Calculated properties

Formula & Space group & Case & Theory & Remark & Result \\
\hline
alpha-RbN3 & I4/mcm & Ra substituting for Rb, 1 in 8 & BEEF-vdW & - & substitution energy 1.0 eV \\
KMnSbI6 & P312, No. 149 & (11-20)-oriented surface, 7.6 Å thick layer & DFT (PBEsol) & - & net moment 0.6 μB/atom \\
LuSbO4 & P4/nbm, No. 125 & - & DFT (r2SCAN) & - & energy of formation -2.6 eV/atom \\
TaNb3N4 & Amm2 & neutral Ta-on-Nb antisite (site 2 of 3), 24-atom cell, from the pure elements & DFT (PBEsol) & - & defect formation energy 0.0 eV \\
RbCl & R3m, No. 160 & Se_Cl center (site 2 of 2), sublattice concentration 1/14 & DFT (r2SCAN) & doubtful: two programs disagree under PBEsol & largest spin moment on one atom 0.819 μB \\
GaSBr & Pmn21, No. 31 & Pb_Ga center, sublattice concentration 1/8 & rVV10 & - & substitution energy 1.7 eV \\
In6N2PAs3 & P1, No. 1 & V_N^{×} center (site 2 of 2), supercell size: 24 atoms, reference: pure elements & DFT (PBEsol) & - & defect formation energy 0.2 eV \\
MgPdF4 & Cmmm, No. 65 & (010)-oriented surface, 10.0 Å thick layer & hybrid DFT (HSE06) & - & density of states within about 0.2 eV of the Fermi level 0.255 states/eV per atom \\
AgCu2I4 & I-4, No. 82 & Ag_Cu^{×} center (site 1 of 2), 35-atom supercell & hybrid DFT (HSE06) & - & density of states within about 0.4 eV of the Fermi level 0.610 states/eV per atom \\
CaMgGe & Pnma & (100) surface, 14.8 Å film & HSE03+SOC & - & ionization energy 2.2 eV \\
NiSn4 & P4/nbm, No. 125 & (100)-oriented surface, 6.3 Å thick layer & HSE03 & doubtful & density of states within about 0.2 eV of the Fermi level 0.199 states/eV per atom \\
Sr2CN2F2 & P-3m1 & (11-20) surface, 4.0 Å film & HISS & - & calculated band gap 4.6 eV \\